Ir(acac)3 adsorbed on Si-precovered Ir(211) (2.2 Si/nm²), 1.82 nm² cell, acac: acetylacetonate / RPBE//rev-vdW-DF2 (remark: the same calculation in rev-vdW-DF2 missed its lab check on clean surfaces) / binding energy to the surface (negative if bound) 0.32 eV / E_ads − E_ads(clean surface), positive if weaker 0.66 eV